| compound | case | method | remark | result |
|---|---|---|---|---|
| hydroxylated (0001) surface of α-quartz SiO2 with 9.7 geminal Si-OH groups per nm² | etch step (*O)2SiF(OH) + HF(g) + NH3(g) → (*O)2SiF2 + H2O(g) + NH3(g) (HF replacing OH, with NH3 as the proton's relay), 1.44 nm² cell | transition-state theory on HSE06-D3(BJ)//r2SCAN+rVV10 with a CCSD(T) cluster correction | r2SCAN+rVV10 missed its lab check on barriers; a higher saddle may lie on the way; a lower adsorbed state, with the proton already passed, may exist; a proton is already shared or passed in the adsorbed state; the products lie above the transition state; the saddle covers only a later part of the step; the saddle may be that of another motion | log₁₀ of the surface reaction rate constant k (s⁻¹) from the adsorbed state at 25 °C 5.7; log₁₀ of the surface reaction rate constant k (s⁻¹) from the adsorbed state at 250 °C 9.4; log₁₀ of the surface reaction rate constant k (s⁻¹) from the adsorbed state at 600 °C 11.4 |
| Si(100)-(2×1) slab fully F-capped at the dimers, one F per dimer atom | etch step (*Si)2SiF2 → the surface without it + SiF2(g) (SiF2 leaving; once the site has reacted with 1 F2), 1.18 nm² cell | transition-state theory on RPBE//r2SCAN+rVV10 | r2SCAN+rVV10 missed its lab check on barriers; the products lie above the transition state; the saddle may be that of another motion | log10 of the rate constant of the barrier-crossing step at 25 °C, with k in s⁻¹ -21.1; log10 of the rate constant of the barrier-crossing step at 250 °C, with k in s⁻¹ -5.4; log10 of the rate constant of the barrier-crossing step at 600 °C, with k in s⁻¹ 2.9 |
| clean Si(001)-2×1, with one Ge atom just under the site | reaction AsH3(g) → AsH2* + H* (dissociative adsorption) at the two atoms of one dimer (bare Si and bare Si), 2.36 nm² cell | transition-state theory on RPBE//r2SCAN+rVV10 | r2SCAN+rVV10 missed its lab check on barriers | log10 k (s⁻¹) for barrier crossing from the adsorbed state, 800 °C 10.5; log10 k (s⁻¹) for barrier crossing from the adsorbed state, 1000 °C 10.8 |